Simulation summary

Formula & System & Method & Remark & Migration energy barrier to a distance of 10 Å, referenced to the lowest site [eV] \\
\hline
an extra Rh atom in amorphous In2O3 & charge +3, mean over cells & DFT (r2SCAN) & not checked against measurements; a learned potential made the glass; charge or spin leaves the guest in some cells; a lower path may be missing & 3.65 \\